Computed values

Task: estimate the HSE06 ΔSCF on r2SCAN geometries result for a Ga atom (neighbours O at 1.80, 1.85, 1.85 and 1.86 Å; nearest metal In at 2.98 Å; 3.42 Å from the defect) at an O vacancy (charge +2; the missing O was bonded to 2 Ga and 1 Zn; nearest metals Ga at 1.7 Å, Ga at 2.3 Å, Zn at 2.5 Å, Ga at 3.4 Å and Zn at 3.7 Å) in amorphous indium gallium zinc oxide with an atomic ratio of In:Ga:Zn = 2:3:1 (remark: not checked against measurements; a learned potential made the glass; includes a lasting rearrangement of the glass; without the cell's charged background, about 0.2 eV higher per unit of positive charge).
Answer: ΔBE(Ga 2p) relative to the Ga mean in the defect-free film -0.02 eV

Task: estimate the r2SCAN ΔSCF result for the nearest metal to an H on metal at an O vacancy holding two H (charge 0) in amorphous Ga-Zn-O with Ga:Zn = 2:1 (remark: not checked against measurements; a learned potential made the glass).
Answer: mean shift in Ga 2p core-electron binding energy (ΔCEBE) across 15 sites where the atom is gallium, measured from that element's average in the defect-free film -0.09 eV, Ga 2p CLS (min. of 15 Ga sites, site BE minus average Ga BE in the defect-free film) -0.71 eV, maximum ΔE$_{B}$(Ga 2p) over 15 Ga-occupied sites, referenced to the mean for Ga in the defect-free film 0.42 eV and 1σ scatter in ΔE$_{B}$(Ga 2p) over 15 sites where the atom is Ga 0.33 eV

Task: estimate the HSE06 ΔSCF on r2SCAN geometries result for a Ga atom (neighbours O at 1.84, 1.84 and 1.87 Å; H at 1.55 Å; nearest metal Ga at 2.78 Å; 1.55 Å from the defect) at an O vacancy holding two H (charge 0; as two H on metals; the missing O was bonded to 3 Ga; nearest metals Ga at 1.7 Å, Ga at 1.9 Å, Ga at 2.3 Å, Ga at 3.3 Å and Ga at 3.4 Å) in amorphous Ga-Zn-O with Ga:Zn = 5:1 (remark: not checked against measurements; a learned potential made the glass).
Answer: ΔBE(Ga 2p) relative to the Ga mean in the defect-free film -0.11 eV